First-principles data

| Crystal | Space group | Theory | Remark | Enthalpy of formation [eV/atom] | measured |
|---|---|---|---|---|---|
| hexagonal HfB2 | - | PET-OMAD-S (machine-learned potential) | - | -1.05 | formation enthalpy = -334.7 kJ/mol (hexagonal, 298 K) |
| SnGe | P63/mmc | LAK | doubtful: it includes the strain energy of another functional's geometry | 0.49 | - |